First-principles data

[SG4] Na₂LiTaSSe₃ (Cm) (remark: doubtful: it includes the strain energy of another functional's geometry): formation energy referenced to the R3m phases of Li₃TaSSe₃ and Na₃TaSSe₃ = -4.311 meV per atom